Task: estimate the r2SCAN result for Pd8Cu2Sn (C2/m).
Answer: formation energy from the elements -0.23 eV/atom

Task: estimate the r2SCAN result for La₃Pd₂Ag₄ (C2/m).
Answer: formation energy from the elements -0.48 eV/atom

Q: What does r²SCAN+rVV10 give for NaPbInCl₄ (P2₁/m)?
A: The formation energy from the elements is -1.41 eV/atom.

Q: What does r2SCAN give for Cr₄Mn (C2/m)?
A: The formation energy from the elements is 0.05 eV/atom.

Q: What does r2SCAN give for Hf₂Se₃ (C2/c)?
A: The formation energy from the elements is -1.38 eV/atom.

Q: What does r²SCAN+rVV10 give for SrMnGe2S6 (C2/c)?
A: The formation energy from the elements is -0.88 eV/atom.

Q: What does r²SCAN+U give for CoIn(BO₃)₂ (R-3)?
A: The formation energy from the elements is -2.12 eV/atom.

Q: What does r2SCAN give for MgTiPtZn (F-43m)?
A: The formation energy from the elements is -0.59 eV/atom.